At the r2SCAN+SOC level, Na7PaO6 [R3] shows a spin splitting of the valence band of 7 meV, a valence-band spin-splitting strength αv of 0.09 eV Å and a conduction-band spin splitting Δc of 0.00 meV. At the r2SCAN+SOC level, Tl2BeGeTe4 [I-42m, #121] shows a spin splitting of the valence band of 2 meV and a conduction-band spin splitting Δc of 15 meV. According to r2SCAN+SOC, Ba2Pd(OH)6 [P21/c, #14] has a spin splitting of the valence band of 0.00 meV, a valence-band spin-splitting strength αv of 0.00 eV Å, a conduction-band spin splitting Δc of 0.00 meV and a spin-splitting strength α in the conduction band of 0.00 eV Å. According to r2SCAN+SOC, Pb2MgWO6 [Fm-3m, #225] has a spin splitting of the valence band of 0.00 meV, a valence-band spin-splitting strength αv of 0.00 eV Å, a spin-orbit split-off energy of the conduction band of 0.097 eV, a conduction-band spin splitting Δc of 0.00 meV and a spin-splitting strength α in the conduction band of 0.00 eV Å. According to r2SCAN+SOC, PtSeO3 [C2/m, #12] has a spin splitting of the valence band of 0.00 meV, a valence-band spin-splitting strength αv of 0.00 eV Å, a conduction-band spin splitting Δc of 0.00 meV and a spin-splitting strength α in the conduction band of 0.00 eV Å. At the r2SCAN+SOC level, LaAu5S4 [P-1] shows a spin splitting of the valence band of 0.00 meV, a valence-band spin-splitting strength αv of 0.00 eV Å, a conduction-band spin splitting Δc of 0.00 meV and a spin-splitting strength α in the conduction band of 0.00 eV Å. At the r2SCAN+SOC level, LaAlUO6 [P-31c, #163] shows a spin splitting of the valence band of 0.00 meV, a valence-band spin-splitting strength αv of 0.00 eV Å, a conduction-band spin splitting Δc of 0.00 meV and a spin-splitting strength α in the conduction band of 0.00 eV Å. According to r2SCAN+SOC, K3Hg(NO2)4(NO3) [Pnma, #62] has a spin splitting of the valence band of 0.00 meV, a valence-band spin-splitting strength αv of 0.00 eV Å, a conduction-band spin splitting Δc of 0.00 meV and a spin-splitting strength α in the conduction band of 0.00 eV Å. At the r2SCAN+SOC level, C10H4Cl4N2O2 [C2/c] shows a spin splitting of the valence band of 0.00 meV, a valence-band spin-splitting strength αv of 0.00 eV Å, a conduction-band spin splitting Δc of 0.00 meV and a spin-splitting strength α in the conduction band of 0.00 eV Å. At the r2SCAN+SOC level, Ba2NiPtO6 [P-3m1] shows a spin splitting of the valence band of 0.00 meV, a valence-band spin-splitting strength αv of 0.00 eV Å, a conduction-band spin splitting Δc of 0.00 meV and a spin-splitting strength α in the conduction band of 0.00 eV Å. According to r2SCAN+SOC, C8H11ClN4S [P-1, #2] has a spin splitting of the valence band of 0.00 meV, a valence-band spin-splitting strength αv of 0.00 eV Å, a conduction-band spin splitting Δc of 0.00 meV and a spin-splitting strength α in the conduction band of 0.00 eV Å. According to r2SCAN+SOC, CaSn(PO4)2 [P-3] has a spin splitting of the valence band of 0.00 meV, a valence-band spin-splitting strength αv of 0.00 eV Å, a conduction-band spin splitting Δc of 0.00 meV and a spin-splitting strength α in the conduction band of 0.00 eV Å. According to r2SCAN+SOC, AuSbS2 [C2/c, #15] has a spin splitting of the valence band of 0.00 meV, a valence-band spin-splitting strength αv of 0.00 eV Å, a conduction-band spin splitting Δc of 0.00 meV and a spin-splitting strength α in the conduction band of 0.00 eV Å. At the r2SCAN+SOC level, BaAl4O7 [Pnma, #62] shows a spin splitting of the valence band of 0.00 meV, a valence-band spin-splitting strength αv of 0.00 eV Å, a conduction-band spin splitting Δc of 0.00 meV and a spin-splitting strength α in the conduction band of 0.00 eV Å. According to r2SCAN+SOC, BaSn2Te3 [P-3m1] has a spin splitting of the valence band of 0.00 meV, a valence-band spin-splitting strength αv of 0.00 eV Å, a conduction-band spin splitting Δc of 0.00 meV and a spin-splitting strength α in the conduction band of 0.00 eV Å. According to r2SCAN+SOC, CaBeZr2N4 [Cmcm, #63] has a spin splitting of the valence band of 0.00 meV, a valence-band spin-splitting strength αv of 0.00 eV Å, a conduction-band spin splitting Δc of 0.00 meV and a spin-splitting strength α in the conduction band of 0.00 eV Å. At the r2SCAN+SOC level, SrGeV2O8 [C2/c, #15] shows a spin splitting of the valence band of 0.00 meV, a valence-band spin-splitting strength αv of 0.00 eV Å, a conduction-band spin splitting Δc of 0.00 meV and a spin-splitting strength α in the conduction band of 0.00 eV Å. At the r2SCAN+SOC level, Na8SnSi6O18 [R-3m, #166] shows a spin splitting of the valence band of 0.00 meV, a valence-band spin-splitting strength αv of 0.00 eV Å, a conduction-band spin splitting Δc of 0.00 meV and a spin-splitting strength α in the conduction band of 0.00 eV Å. At the r2SCAN+SOC level, AuSeO3 [P-1] shows a spin splitting of the valence band of 0.00 meV, a valence-band spin-splitting strength αv of 0.00 eV Å, a conduction-band spin splitting Δc of 0.00 meV and a spin-splitting strength α in the conduction band of 0.00 eV Å. At the r2SCAN+SOC level, C10H16Br6In2P2 [Pm] shows a spin splitting of the valence band of 17 meV, a valence-band spin-splitting strength αv of 0.12 eV Å and a conduction-band spin splitting Δc of 3 meV. At the r2SCAN+SOC level, AgSbF6 [Ia-3, #206] shows a spin splitting of the valence band of 0.00 meV, a valence-band spin-splitting strength αv of 0.00 eV Å, a conduction-band spin splitting Δc of 0.00 meV and a spin-splitting strength α in the conduction band of 0.00 eV Å. At the r2SCAN+SOC level, CaCuSF [P4/nmm, #129] shows a spin splitting of the valence band of 0.00 meV, a valence-band spin-splitting strength αv of 0.00 eV Å, a conduction-band spin splitting Δc of 0.00 meV and a spin-splitting strength α in the conduction band of 0.00 eV Å. At the r2SCAN+SOC level, Na5InBr6 [C2/m, #12] shows a spin splitting of the valence band of 0.00 meV, a valence-band spin-splitting strength αv of 0.00 eV Å, a conduction-band spin splitting Δc of 0.00 meV and a spin-splitting strength α in the conduction band of 0.00 eV Å. At the r2SCAN+SOC level, CaV2O6 [C2/m] shows a spin splitting of the valence band of 0.00 meV, a valence-band spin-splitting strength αv of 0.00 eV Å, a conduction-band spin splitting Δc of 0.00 meV and a spin-splitting strength α in the conduction band of 0.00 eV Å. At the r2SCAN+SOC level, AgBiP2S6 [P-1, #2] shows a spin splitting of the valence band of 0.00 meV, a valence-band spin-splitting strength αv of 0.00 eV Å, a conduction-band spin splitting Δc of 0.00 meV and a spin-splitting strength α in the conduction band of 0.00 eV Å. According to r2SCAN+SOC, RbY(SeO3)2 [Pnma] has a spin splitting of the valence band of 0.00 meV, a valence-band spin-splitting strength αv of 0.00 eV Å, a conduction-band spin splitting Δc of 0.00 meV and a spin-splitting strength α in the conduction band of 0.00 eV Å. According to r2SCAN+SOC, ZrP2S8 [P-4n2] has a spin splitting of the valence band of 1 meV and a conduction-band spin splitting Δc of 0.00 meV. At the r2SCAN+SOC level, KAg2PSe3S [Cm, #8] shows a spin splitting of the valence band of 0.00 meV, a valence-band spin-splitting strength αv of 0.10 eV Å, a conduction-band spin splitting Δc of 0.00 meV and a spin-splitting strength α in the conduction band of 0.10 eV Å. At the r2SCAN+SOC level, C8H16LiNO [P-1, #2] shows a spin splitting of the valence band of 0.00 meV, a valence-band spin-splitting strength αv of 0.00 eV Å, a conduction-band spin splitting Δc of 0.00 meV and a spin-splitting strength α in the conduction band of 0.00 eV Å. According to r2SCAN+SOC, Ga2(SeO4)3 [R-3, #148] has a spin splitting of the valence band of 0.00 meV, a valence-band spin-splitting strength αv of 0.00 eV Å, a conduction-band spin splitting Δc of 0.00 meV and a spin-splitting strength α in the conduction band of 0.00 eV Å. According to r2SCAN+SOC, Li2ThSnBr8 [P-1, #2] has a spin splitting of the valence band of 0.00 meV, a valence-band spin-splitting strength αv of 0.00 eV Å, a conduction-band spin splitting Δc of 0.00 meV and a spin-splitting strength α in the conduction band of 0.00 eV Å. At the r2SCAN+SOC level, Y2HgI6 [P-31m, #162] shows a spin splitting of the valence band of 0.00 meV, a valence-band spin-splitting strength αv of 0.00 eV Å, a conduction-band spin splitting Δc of 0.00 meV and a spin-splitting strength α in the conduction band of 0.00 eV Å.